## amorphous SiBCN with 8 at.% H (Si₂₈B₂₄N₅₄C₈H₁₀ model), reaction B-N + CH3OH → B-OCH3 + H-N of one molecule with one B-N bond, selected typical bond: 1.44 Å, target B coordination: 2 N and 1 C, leaving N coordination: 2 B and 1 Si, angles to the bond at that N: 117°, 121°
transition-state theory on r2SCAN+rVV10 results
remark: not checked against measurements; the glass is a bond-switching model; other bonds change too; this glass's gap and easiest reactions may be those of defects; the attacked bond doesn't fully break; counted from a lower form of the glass; no tunnelling or back reaction
common logarithm of the rate per bond in s⁻¹ at sorption equilibrium with 1 bar of gas at 400 °C: -5.0
common logarithm of the rate per bond in s⁻¹ at sorption equilibrium with 1 bar of gas at 900 °C: -1.1

## amorphous La2Si2O7, reaction Si-O + CH3OH → Si-OCH3 + H-O of one molecule with one Si-O bond, at one 1.63 Å bond picked for a low transition state and for a low product, with the attacked Si bonded to 4 O, and the leaving O to 1 Si and 2 La at angles of 100° and 130° to the bond
transition-state theory on r2SCAN+rVV10 results
remark: not checked against measurements; a learned potential made the glass; other bonds change too; may be several orders of magnitude too high; the search is unsure in glasses with a metal; the highest of 2 saddles; includes a lasting rearrangement of the glass; no tunnelling or back reaction
common logarithm of the rate per bond in s⁻¹ at sorption equilibrium with 1 bar of gas at 25 °C: 4.3

## amorphous Y2Si2O7, reaction Si-O + HF → Si-F + H-O of one molecule with one Si-O bond, at one 1.64 Å bond picked as typical, with the attacked Si bonded to 4 O, and the leaving O to 2 Si at an angle of 134° to the bond
transition-state theory on r2SCAN+rVV10 results
remark: not checked against measurements; a learned potential made the glass; other bonds change too; may be several orders of magnitude too high; the search is unsure in glasses with a metal; rough, as the saddle's unstable mode wasn't resolved; leaves out any barrier to the bond's final parting; no tunnelling or back reaction
common logarithm of the rate per bond in s⁻¹ at sorption equilibrium with 1 bar of gas at 25 °C: -12.4

## vitreous La₂Hf₂O₇, reaction Hf-O + H2 → Hf-H + H-O of one molecule with one Hf-O bond, at one 2.15 Å bond picked for a low transition state and for a low product, with the attacked Hf bonded to 6 O, and the leaving O to 2 Hf and 2 La at angles of 90°, 123° and 126° to the bond
transition-state theory on r2SCAN+rVV10 results
remark: not checked against measurements; a learned potential made the glass; other bonds change too; the search is unsure in glasses with a metal; the energy may include a settling of the glass; no tunnelling or back reaction
common logarithm of the rate per bond in s⁻¹ at sorption equilibrium with 1 bar of gas at 400 °C: 2.1
common logarithm of the rate per bond in s⁻¹ at sorption equilibrium with 1 bar of gas at 900 °C: 4.0

## amorphous Zn2SiO4, reaction Si-O + NH3 → Si-NH2 + H-O of one molecule with one Si-O bond, at one 1.65 Å bond picked for a low product, with the attacked Si bonded to 4 O, and the leaving O to 1 Si and 2 Zn at angles of 119° and 123° to the bond
transition-state theory on r2SCAN+rVV10 results
remark: not checked against measurements; a learned potential made the glass; other bonds change too; the search is unsure in glasses with a metal; rough, as the saddle's unstable mode wasn't resolved; no tunnelling or back reaction
common logarithm of the rate per bond in s⁻¹ at sorption equilibrium with 1 bar of gas at 400 °C: -8.6
common logarithm of the rate per bond in s⁻¹ at sorption equilibrium with 1 bar of gas at 900 °C: -3.0

## amorphous TeO2, reaction Te-O + NH3 → Te-NH2 + H-O of one molecule with one Te-O bond, at one 2.03 Å bond picked as typical, with the attacked Te bonded to 4 O, and the leaving O to 2 Te at an angle of 123° to the bond
transition-state theory on r2SCAN+rVV10 results
remark: not checked against measurements; a learned potential made the glass; other bonds change too; may be several orders of magnitude too high; the attacked bond doesn't fully break; no tunnelling or back reaction
common logarithm of the rate per bond in s⁻¹ at sorption equilibrium with 1 bar of gas at 25 °C: -32.3

## vitreous CaMgSi₂O₆, reaction Si-O + NH3 → Si-NH2 + H-O of one molecule with one Si-O bond, at one 1.62 Å bond picked for a low transition state, with the attacked Si bonded to 4 O, and the leaving O to 1 Si, 2 Mg and 1 Ca at angles of 77°, 96° and 147° to the bond
transition-state theory on r2SCAN+rVV10 results
remark: not checked against measurements; a learned potential made the glass; other bonds change too; the search is unsure in glasses with a metal; the highest of 3 saddles; rough, as the saddle's unstable mode wasn't resolved; the attacked bond doesn't fully break; no tunnelling or back reaction
common logarithm of the rate per bond in s⁻¹ at sorption equilibrium with 1 bar of gas at 400 °C: -3.8
common logarithm of the rate per bond in s⁻¹ at sorption equilibrium with 1 bar of gas at 900 °C: -0.1

## amorphous H₁₂Si₁₀₈ (a-Si:H, 10 at.% H), reaction Si-Si + HCl → Si-Cl + H-Si of one molecule with one Si-Si bond, one typical site, d(Si–Si) = 2.41 Å, attacked Si bound to 4 Si, leaving Si to 4 Si, ∠(attacked–leaving–neighbor) = 90°, 107°, 118°
transition-state theory on r2SCAN+rVV10 results
remark: not checked against measurements; a learned potential made the glass; other bonds change too; some cells of the glass have a lower form; may be several orders of magnitude too high; the highest of 2 saddles; no tunnelling or back reaction
common logarithm of the rate per bond in s⁻¹ at sorption equilibrium with 1 bar of gas at 25 °C: -2.2